Calculated properties

HSE06 run on K2CdSiTe4 (space group I-42m), I-42m order with 100% unlike pairs finished: calculated bandgap energy = 1.9 eV
r²SCAN run on In3MgBa (space group I-4m2, tetragonal), under 2 GPa pressure finished: calculated bandgap energy = 0.0 eV
HSE06 run on cubic SnK2Cl6 finished: calculated bandgap energy = 3.8 eV
PBEsol run on ordered Ba0.25Sr0.75HfO3 (space group Amm2, orthorhombic) finished: calculated bandgap energy = 4.0 eV